r²SCAN run on intermetallic V₂Pd₈Al in C2/m finished: quadrupole coupling size (Al) = 3.66 MHz, highest NQR line (Al) = 1.09 MHz
r2SCAN shifted to the HSE06 gap run on cerium cadmium aluminum sulfide Ce₃CdAlS₇ in P6₃ finished: refractive index at long wavelengths = 2.28, electronic permittivity = 5.20, refractive index at 589 nm = 2.35, birefringence at long wavelengths = 0.006, birefringence at 589 nm = 0.006, Abbe number = 26
r²SCAN run on Zn₂K₄GeSi in Amm2 finished: elastic constant (C11) = 29.7 GPa, elastic constant (C12) = 6.4 GPa, elastic constant (C13) = 19.1 GPa, elastic constant (C22) = 39.9 GPa, elastic constant (C23) = 7.0 GPa, elastic constant (C33) = 35.5 GPa
HSE run on RhPd2Cu in R3m finished: calculated band gap = 0.00 eV
r²SCAN run on intermetallic Ba₂AgSn₂ in C2/m finished: nearest neighbours (Sn–Sn) = 2.83 Å, nearest neighbours (Ag–Sn) = 2.88 Å, nearest neighbours (Ba–Sn) = 3.55 Å
r2SCAN+rVV10 shifted to the HSE06 gap run on NpS₂Cl₂ in C2/m finished: calculated onset above band gap = 0.03 eV, onset of direct absorption at 10 per μm = 2.10 eV, direct absorption at 589 nm = 10 per μm, efficiency of an ideal solar cell 0.5 μm thick by direct absorption = 23.0 %
r²SCAN run on intermetallic CoPt₃ in Cmmm finished: mean Bader basin volume (Co) = 10.3 Å³, mean Bader basin volume (Pt) = 16.0 Å³
GW (G0W0@r2SCAN) run on Ga₃AsS₃ in Cm finished: calculated band gap = 2.11 eV
r²SCAN run on intermetallic LaSc₃Ga₄ in Pmma finished: electrons per atom (filled shells, La 5d) = 2.6, band centre from the Fermi level (filled shells, La 5d) = -2.20 eV, electrons per atom (filled shells, La 4f) = 0.2, band centre from the Fermi level (filled shells, La 4f) = -1.27 eV, electrons per atom (filled shells, Sc 3d) = 1.8, band centre from the Fermi level (filled shells, Sc 3d) = -1.73 eV
r2SCAN+rVV10 run on cesium silver chloride CsAg₃Cl₄ in Cmmm finished: field gradient Vzz (Cs) = 4.88 ×10²¹ V/m², field gradient's asymmetry (Cs) = 0.30, quadrupole coupling size (Cs) = 0.405 MHz, highest NQR line (Cs) = 0.086 MHz, field gradient Vzz (Cl) = 8.37 ×10²¹ V/m², field gradient's asymmetry (Cl) = 0.97
r²SCAN run on Ba2Pt6ZnSi in R-3m finished: quadrupole coupling size (Zn) = 30.1 MHz, highest NQR line (Zn) = 9.03 MHz, field gradient Vzz (Si) = 4.78 ×10²¹ V/m², field gradient's asymmetry (Si) = 0.00
r²SCAN run on intermetallic Sc₄Pd₂AuZn in R3̄m finished: field gradient Vzz (Pd) = 0.61 ×10²¹ V/m², field gradient's asymmetry (Pd) = 0.00, quadrupole coupling size (Pd) = 9.66 MHz, highest NQR line (Pd) = 2.90 MHz, field gradient Vzz (Zn) = -0.94 ×10²¹ V/m², field gradient's asymmetry (Zn) = 0.00